{"compound": "monoclinic hafnia", "system": "C_Hf center, relaxed off-site C, interstitial–vacancy-like configuration, defect charge -4", "method": "PBEsol", "on-site spring constant k_min of carbon in the most compliant direction [eV/Å²]": 11.7, "middle eigenvalue of the on-site force-constant matrix of C [eV/Å²]": 22.5, "on-site force constant of C along the stiffest direction [eV/Å²]": 33.1}
{"compound": "WOBr on W(110)", "method": "RPBE//rev-vdW-DF2", "remark": "the same calculation in rev-vdW-DF2 missed its lab check", "E_ads (negative if bound) [eV]": -5.41, "formation energy ΔE_f with respect to solid tungsten and gaseous HBr, H₂O and H₂ [eV]": -2.07}
{"compound": "atomic I adsorbed on Ir(111)", "method": "optB88-vdW//rev-vdW-DF2", "remark": "the same calculation in rev-vdW-DF2 missed its lab check", "E_ads (negative if bound) [eV]": -3.02, "E_f (vs. HI(g), H₂(g)) [eV]": -1.94}
{"compound": "the reaction TaF4* → TaF3* + F* on Al-terminated Al3Ta(110)", "method": "rev-vdW-DF2", "remark": "this method missed its lab check", "E_TS − E_IS, with the adsorbed reactant as initial state [eV]": 0.52}
{"compound": "wurtzite zinc oxide", "space_group": "P6₃mc, no. 186", "system": "Ga_Zn-Li_Zn pair, q = 0", "method": "r2SCAN", "Zn Bader charge (one atom, 3.9 Å from the defect center) [e]": 1.27, "mean QTAIM charge q(Zn) of 2 atoms 4.2 Å from the centre of the defect [e]": 1.27, "Zn Bader charge (one atom, 4.3 Å from the defect center) [e]": 1.27, "mean QTAIM charge q(Zn) of 2 atoms 4.5 Å from the centre of the defect [e]": 1.27, "Zn Bader charge (one atom, 4.7 Å from the defect center) [e]": 1.27}
{"compound": "ordered Hf₀.₅Zr₀.₅O₂", "space_group": "P2₁, no. 4", "system": "Cr_Hf center, atomically ordered alloy", "method": "r2SCAN", "d_NN(Cr–O) at q = +2 [Å]": 1.64, "Δr(Cr) from the lattice site, q = +2 [Å]": 0.25, "d_NN(Cr–O) at q = -1 [Å]": 1.96, "Δr(Cr) from the lattice site, q = -1 [Å]": 0.29, "d_NN(Cr–O) at q = -2 [Å]": 2.02, "Δr(Cr) from the lattice site, q = -2 [Å]": 0.21}
{"compound": "clean NiSi(010) facet (space group No. 62 in the Pnma setting, shortest lattice vector b)", "system": "reaction MoCl5 → MoCl4* + Cl* at a full inhibitor layer of (dimethylamino)trimethylsilane (bound by SiMe3(NMe2) → SiC5H14N* + ½ H2; 0.9 per nm²), in-plane cell area 1.13 nm², pressure of the gas 10 Pa", "method": "transition-state theory on optB88-vdW//r2SCAN+rVV10", "remark": "not checked against measurements; an unconfirmed saddle; other bonds change too; the slab has a lower form; with estimated vibrations", "log10 of net reaction events per site per second at 250 °C, disregarding competing reactions": 4.1, "log10 of net reaction events per site per second at 400 °C, disregarding competing reactions": 4.1, "log10 of net reaction events per site per second at 550 °C, disregarding competing reactions": 4.0}
{"compound": "dehydrated a-SiO₂ (1.4 free OH nm⁻², strained and exposed Si)", "system": "butanethiol adsorbed, 1.45 nm² supercell", "method": "transition-state theory on r2SCAN+rVV10", "remark": "not checked against measurements; one patch of a glass that a learned potential made; the slab has a lower form", "Arrhenius activation energy for molecular desorption (250 °C) [eV]": 1.08, "log10 of the pre-exponential factor for molecular desorption in s⁻¹ at 250 °C": 18.2, "log10 of the molecular desorption rate constant in s⁻¹ at 150 °C": 5.3, "log10 of the molecular desorption rate constant in s⁻¹ at 250 °C": 7.8, "log10 of the molecular desorption rate constant in s⁻¹ at 350 °C": 9.4, "log10 of the molecular desorption rate constant in s⁻¹ at 450 °C": 10.6}
{"compound": "reaction Ta(N(CH3)2)5* → Ta(CH3NCH2)(N(CH3)2)4* + H* on N-terminated ε-TaN(10-11)", "method": "rev-vdW-DF2", "remark": "this method missed its lab check", "E_TS − E_IS, with the adsorbed reactant as initial state [eV]": 0.31, "E_TS relative to the gas-phase reactant [eV]": -2.34}
{"compound": "bare NiAl(110)", "system": "C atom (bonded to 3 H and N; one of 2 alike) of intact adsorbed HNMe2, coverage 1.08 per nm²", "method": "r2SCAN ΔSCF on r2SCAN+rVV10 geometries", "remark": "not checked against measurements", "initial-state part of the C 1s shift (relative to C bonded to 3 H and N in gaseous HNMe2, after adding the adsorbate-free surface's work function) [eV]": 1.72}
{"compound": "the gas-phase reaction Si(CH3)3(OC(CF3)(CHC(CF3)(O))) → Si(CH2)(CH3)(OC(CF3)(CHC(CF3)(O))) + CH4", "method": "rev-vdW-DF2//PBE0-D3(BJ)", "remark": "not checked against measurements", "reaction enthalpy at 298 K [kJ mol⁻¹]": 109.5}
{"compound": "the intermediate in the aqueous cleavage of the Si-C bond of Si(OH)3-CH2SiH3 (a cluster model of SiC or SiCO) by F⁻ with NH4⁺", "system": "3 further explicit waters, etchant at 1 mol/L, its parts already together, associative path; at this point: adduct", "method": "ωB97M-V/SMD//B3LYP-D4", "Wiberg bond index of the Si–C bond to the leaving group": 0.73, "q_IAO(central Si) [e]": 1.80, "IAO charge on the leaving C [e]": -1.11, "Wiberg bond index of the newly formed Si–F bond": 0.39}